Simulation summary

palladium difluoride (P4_2/mnm, No. 136), using the CoF2 cell parameters / DFT-PBEsol / near-Fermi-level density of states (DOS, window half-width ≈ 0.2 eV): 0.663 states/eV per atom
K3O12W4 (Im-3m, No. 229) / DFT-PBEsol / lattice parameter a: 7.772 Å / density: 7.389 g/cc / mean NN distance: 2.068 Å / shortest center-to-vertex distance in the O coordination polyhedron: 1.943 Å / longest O–neighbour distance in the first coordination sphere: 1.943 Å
In5Al3N8 (C2/m) / HSE06@PBE / calculated band-gap energy: 2.17 eV
AlGaInP3 (P3m1, No. 156), under biaxial strain of -2% in the (0001) plane / AM05 / calculated direct band gap: 1.254 eV
Mn3Sn2V3 (Pm, No. 6), +2% axial strain along [010] at fixed cross-section / DFT-PBE (remark: doubtful) / near-Fermi-level density of states (DOS, window half-width ≈ 0.2 eV): 0.720 states/eV per atom / near-E_F spin polarization: 10.25 % / max. atomic spin moment m_s: 2.453 μ_B
ordered ZnS0.5Te0.5 (P-4m2, No. 115) / PET-OMat-S (machine-learned potential) / C44: 32.63 GPa / Poisson's ratio (Hill): 0.288 / isotropic aggregate V_P: 4.187 km s⁻¹ / transverse elastic wave velocity in the polycrystal: 2.286 km s⁻¹ / Θ_D (elastic): 260.6 K
ordered Hf0.5Ti0.5O2 (I-4m2, No. 119), (001)-plane biaxial strain: +2%, cell clamped out of plane / GW (G0W0@PBE) / calculated band-gap energy: 3.80 eV; vs lab value: Hf0.5Ti0.5O2 (orthorhombic, Pbcn): optical gap = 3.42 eV (film, annealed, indirect allowed transition, XPS Hf:Ti 0.38:0.62, optical absorption)
ordered Ta0.5Nb0.5P (P-6m2, No. 187), (0001)-plane biaxial strain: +2.25%, cell clamped out of plane / PBEsol+SOC (remark: doubtful) / near-Fermi-level density of states (DOS, window half-width ≈ 0.2 eV): 0.202 states/eV per atom